[PBEsol] OH-terminated amorphous SiO₂ (4.1 OH nm⁻²), band of the bend of OH bonded to Hf and Si (one mode per cell) at the reacting site after the step O-H* + HfCl4 → O-HfCl3* + HCl, computational cell 1.5 nm² in area (remark: such values missed their lab check in r2SCAN+rVV10; one small patch, and a learned potential made the glass; the product may have lower forms): band position (harmonic approximation) = 1156 cm-1
[r2SCAN+rVV10] otherwise H-terminated Si(001)-2×1, band of the Ge-H stretch of GeH bonded to Ge and two Si (2 modes per cell) at the reacting site after the step Cl* + H* → HCl(g) (with one atom from each of two neighbouring top atoms that aren't dimerised (GeH-Cl and GeH-H); each site atom also has an outer H), computational cell 2.4 nm² in area (remark: the product may have lower forms): intensity-weighted band centre (harmonic) = 2074 cm-1, anharmonic frequency (Morse estimate) = 1993 cm-1, harmonic freq. (deuterated, H → D) = 1476 cm-1